Calculated properties

We ran r²SCAN ΔSCF on r²SCAN+rVV10 geometries on a C atom (bonded to 3 C) of intact adsorbed Pt(MeCp)Me3 on Ru(0001)-(2×2) with 0.25 ML of O in hcp sites (coverage 0.99 per nm²) (remark: not checked against measurements; partly dissociated, with a bond stretched by over 18%) and found that its core-level C 1s binding-energy shift (relative to C bonded to 3 C and Pt in gaseous Pt(MeCp)Me3, after adding the adsorbate-free surface's work function) is -1.63 eV, its initial-state part of the C 1s shift (relative to C bonded to 3 C and Pt in gaseous Pt(MeCp)Me3, after adding the adsorbate-free surface's work function) is 0.30 eV and its final-state (screening) part of the C 1s shift (relative to C bonded to 3 C and Pt in gaseous Pt(MeCp)Me3, after adding the adsorbate-free surface's work function) is -1.93 eV.

When a C atom (in C4H12NSi; bonded to 3 H and Si; C-Si 1.91 Å) of reacted SiMe3(NMe2) (split into C4H12NSi (on Mo) and CH3 (on Mo)) on clean (110) surface of molybdenum (coverage 0.89 per nm²) is calculated with RPBE ΔSCF on r²SCAN+rVV10 geometries (remark: not checked against measurements; other products may be lower), the C 1s BE shift from C attached to 3 H and one Si in TMSDMA vapor, after addition of the adsorbate-free substrate's work function is -1.21 eV.

We ran HSE06 ΔSCF on r²SCAN+rVV10 geometries on a C atom (in C5MoO5; bonded to O and Mo; C-O 1.15 Å, C-Mo 2.04 Å; one of 4 alike) of the adsorbed product of the step Mo(CO)6 → Mo(CO)5* + CO on β-Si3N4(0001) surface with 6.0 NH2 and 6.0 NH groups per nm² (coverage 0.67 per nm²) (remark: not checked against measurements; the product may have lower forms) and found that its core-level C 1s binding-energy shift (relative to C bonded to O and Mo in gaseous hexacarbonylmolybdenum) is -2.54 eV.

When a C atom (in C5H9O2; bonded to 3 H and C; one of 3 alike) of reacted tBuCOOH (split into C5H9O2 (on Hf) and H (on O)) on amorphous HfO2 with a surface OH density of 6.7 nm⁻² (coverage 0.84 per nm²) is calculated with r²SCAN ΔSCF on r²SCAN+rVV10 geometries (remark: not checked against measurements; one small patch, and a learned potential made the glass; other products may be lower), the core-level C 1s binding-energy shift (relative to C bonded to 3 H and C in gaseous tBuCOOH) is -0.78 eV, the initial-state part of the C 1s shift (relative to C bonded to 3 H and C in gaseous tBuCOOH) is 0.05 eV and the final-state (screening) part of the C 1s shift (relative to C bonded to 3 H and C in gaseous tBuCOOH) is -0.83 eV.

We ran RPBE ΔSCF on r²SCAN+rVV10 geometries on a C atom (in C5H4N; bonded to N and C, and to O of the surface) of reacted pyridine (split into C5H4N (on Ir and O) and H (on Ir)) on 0.25 ML O(fcc)/Ir(111)-(2×2) (coverage 0.98 per nm²) (remark: not checked against measurements; other products may be lower) and found that its core-level C 1s binding-energy shift (relative to C bonded to H, N and C in gaseous pyridine, after adding the adsorbate-free surface's work function) is 0.51 eV.

When a C atom (in C2H6Al; bonded to 3 H and Al; C-Al 2.02 Å) of the adsorbed product of the step O-SiMe3* + Al2Me6 → O-Al2Me5* + SiMe4 (earlier: SiMe3(NMe2) binds at O-H and loses NMe2 as HNMe2) on hydroxylated α-Al2O3(0001), with 15.3 bridging OH per nm² (coverage 0.73 per nm²) is calculated with HSE06 ΔSCF on r²SCAN+rVV10 geometries (remark: not checked against measurements; the product may have lower forms), the core-level C 1s binding-energy shift (relative to C bonded to 3 H and Al in gaseous Al2Me6) is -1.21 eV.

When a C atom (bonded to 2 H, N and C) of intact adsorbed BuNH2 on pristine TiN(100) (coverage 0.86 per nm²) is calculated with RPBE ΔSCF on r²SCAN+rVV10 geometries (remark: not checked against measurements; the hole is probably overscreened in this small cell), the core-level C 1s binding-energy shift (relative to C bonded to 2 H, N and C in gaseous BuNH2, after adding the adsorbate-free surface's work function) is -1.28 eV.

When a Ta_i center in 4H-silicon carbide (4H polytype, charge +3, atom: C with 3 Si at 1.86 to 1.98 Å and 1 Ta at 1.93 Å, 1.9 Å from the defect) is calculated with PBEsol ΔSCF on r²SCAN geometries (remark: such values missed their lab check), the C 1s XPS chemical shift vs. the equivalent site in the defect-free crystal is 1.55 eV and the C 1s BE shift referenced to the mean over C sites in the pristine host is 1.52 eV.